When BaMgGaSn2 (I-4m2) is calculated with LDA, the volume is 27.1 Å³/atom.
We ran PBEsol on NbRu5 (Cmmm) (on the lattice of NbNi5) and found that its computed band gap is 0.00 eV.
We ran LDA on SrCu2P4 (I4/mmm) (remark: doubtful: it includes the strain energy of another functional's geometry) and found that its formation energy is -0.42 eV/atom.
We ran MACE-MPA-0 (machine-learned potential) on RuPdNi2Ge2 (P4mm) and found that its bulk modulus is 168 GPa.
When CdMg2S2Se (R3m) is calculated with PBEsol, the elastic constant C13 is 38.54 GPa, the elastic constant C33 is 86.48 GPa, the elastic constant C44 is 14.30 GPa, the Poisson's ratio (Hill average) is 0.363, the longitudinal speed of sound in a polycrystal is 4.706 km/s and the transverse speed of sound in a polycrystal is 2.183 km/s.
Experimentally, unstrained AlN (P63mc) has an electronic permittivity of 4.6. Experimentally, unstrained AlN (wurtzite, P63mc) has a refractive index of 2.1 (at 555 nm, 300 K). We ran PBEsol on wurtzite AlN (P6_3mc) (+1.12% shear strain between [0001] and [11-20]) and found that its lowest optical phonon at the zone centre (negative if imaginary) is 235.4 cm⁻¹, its mean electronic relative permittivity is 4.564 and its long-wavelength refractive index (mean over directions) is 2.136.
When Cu2SiTe3 (Cmc2_1) is calculated with PET-OMAD-S (machine-learned potential), the lowest optical phonon at the zone centre (negative if imaginary) is 35.52 cm⁻¹.
When Zn2SSe (P3m1) (+1% biaxial strain in the (0001) plane) is calculated with r²SCAN, the lattice constant a is 3.940 Å, the lattice constant c is 6.377 Å, the density is 4.684 g/cm³, the mean distance to the nearest neighbour is 2.373 Å, the shortest distance from Se to its first shell of neighbours is 2.435 Å and the longest distance from Se to its first shell of neighbours is 2.458 Å.
We ran r²SCAN on CaIn2Se4 (Fd-3m) (remark: without LO-TO splitting) and found that its highest zone-center phonon is 232 cm-1.
We ran MS2 on Ti2AlAg (P4/mmm) (remark: doubtful: it includes the strain energy of another functional's geometry) and found that its formation energy is -0.19 eV/atom.
When NaAgHgSiTe4 (I-4) is calculated with r²SCAN (remark: doubtful: two programs disagree under PBEsol), the hole mass (harmonic mean over directions) is 0.440 m_e.
As measured, Y2O3 (Ia-3) has an electronic permittivity of 3.64. As measured, Y2O3 (cubic, Ia-3) has a refractive index of 1.93 (at 589 nm). We ran LDA on A-type Y2O3 and found that its lowest optical phonon at the zone centre (negative if imaginary) is 145.3 cm⁻¹, its mean electronic relative permittivity is 4.498, its long-wavelength refractive index (mean over directions) is 2.121 and its birefringence (extraordinary less ordinary index) is -0.041.
When MnRuNiAl (F-43m) is calculated with LDA, the computed band gap is 0.00 eV.
When NbIr3 (P63/mmc) (on the lattice of WIr3) is calculated with HSE06, the computed band gap is 0.00 eV.
When Ca4PCl5 (C2/m) is calculated with HSE06, the computed smallest direct gap is 2.867 eV.
When Ga2Al2BSb5 (R3m) is calculated with HSE06, the formation energy is -0.03 eV/atom.
When Ti3Ir2Pd (P4/mmm) is calculated with r²SCAN-L, the density of states within about 0.2 eV of the Fermi level is 1.131 states/eV per atom.
We ran r²SCAN on ZnCd4SSe4 (Imm2) and found that its computed band gap is 1.16 eV.
We ran MS-PBEl on CaAlSb (I4/mmm) and found that its formation energy is -0.47 eV/atom.
When ZrHfS3Te (P3m1) (+0.5% biaxial strain in the (0001) plane) is calculated with rVV10 (remark: without LO-TO splitting), the highest zone-center phonon is 307 cm-1.
We ran PBEsol on ZrIr2In (P4/mmm) and found that its resistivity times mean free path, ρλ (in the basal plane) is 38.32 10⁻¹⁶ Ω m², its resistivity times mean free path, ρλ (along c) is 6.732 10⁻¹⁶ Ω m², its Poisson's ratio (Hill average) is 0.331, its longitudinal speed of sound in a polycrystal is 4.697 km/s, its transverse speed of sound in a polycrystal is 2.363 km/s and its elastic Debye temperature is 307.8 K.
When Sc2InGaS6 (Pm) is calculated with rVV10, the volume is 24.2 Å³/atom.
When BaAlZn2Ga2 (P-3m1) is calculated with r²SCAN, the Drude plasma energy (mean over directions) is 5.674 eV, the Drude plasma energy (in the basal plane) is 6.499 eV, the Drude plasma energy (along c) is 3.476 eV, the resistivity times mean free path, ρλ (mean over directions) is 13.55 10⁻¹⁶ Ω m², the resistivity times mean free path, ρλ (in the basal plane) is 10.74 10⁻¹⁶ Ω m² and the resistivity times mean free path, ρλ (along c) is 28.42 10⁻¹⁶ Ω m².
We ran PBEsol on CaCu4P2 (R-3m) and found that its lowest optical phonon at the zone centre (negative if imaginary) is 95.13 cm⁻¹.